Calculated properties

Calculations on the (10-10) facet of anti-CdI2-type Ti2O (10.3 Å film) with DFT-PBE yield a mean distance to the closest neighbouring atom of 2.081 Å, a separation of the film's two opposite outermost atomic planes of 9.023 Å and a shortest interatomic distance of 2.003 Å.

With DFT (LDA), we obtain for the (110) facet of CdO (space group F-43m) (14.2 Å film) a mean distance to the closest neighbouring atom of 2.137 Å, a separation of the film's two opposite outermost atomic planes of 12.48 Å and a shortest interatomic distance of 2.059 Å.

Calculations on the (11-20) facet of AgGaO2 (space group P3m1) (4.8 Å film) with DFT-PBE (remark: doubtful: the cells may differ in a second way, such as a distortion that only some of them made, so their differences needn't come from the stated change) yield a mean distance to the closest neighbouring atom of 1.941 Å, a separation of the film's two opposite outermost atomic planes of 4.220 Å and a shortest interatomic distance of 1.791 Å.

Calculations on the (11-20) facet of CoNiSi4 (space group R-3m) (3.8 Å film) with DFT-PBEsol yield a mean distance to the closest neighbouring atom of 2.277 Å, a separation of the film's two opposite outermost atomic planes of 2.055 Å and a shortest interatomic distance of 2.261 Å.

With DFT (LDA), we obtain for the (100) facet of K2NiAs2 (space group Cmcm) (9.6 Å film) a mean distance to the closest neighbouring atom of 2.646 Å, a separation of the film's two opposite outermost atomic planes of 8.763 Å and a shortest interatomic distance of 2.304 Å.

Calculations on the (11-20) facet of NiAl (space group R-3m) (8.1 Å film) with DFT-PBEsol yield a mean distance to the closest neighbouring atom of 2.429 Å, a separation of the film's two opposite outermost atomic planes of 6.893 Å and a shortest interatomic distance of 2.336 Å.

With DFT-PBE, we obtain for the (11-20) facet of CuCrAsBr (space group R3m) (5.6 Å film) a mean distance to the closest neighbouring atom of 2.350 Å, a separation of the film's two opposite outermost atomic planes of 4.333 Å and a shortest interatomic distance of 2.283 Å.

Calculations on the (010) facet of TaMo (space group Cmmm) (9.3 Å film) with DFT-PBE yield a mean distance to the closest neighbouring atom of 2.740 Å, a separation of the film's two opposite outermost atomic planes of 6.996 Å and a shortest interatomic distance of 2.713 Å.